First-principles data

compound; space group; theory; remark; result
MnFe₃Pt₄; I4/mmm; DFT-PBE; not the ground state; "calculated density 14.69 g cm⁻³; ⟨dNN⟩ 2.700 angstrom; lattice parameter a 5.499 angstrom; lattice parameter c 7.497 angstrom; average distance from the Pt site to its 12 nearest neighbors 2.717 angstrom"
Cd₂Si₂P₃I₃; Cm; rev-vdW-DF2; -; E_f -0.2 eV per atom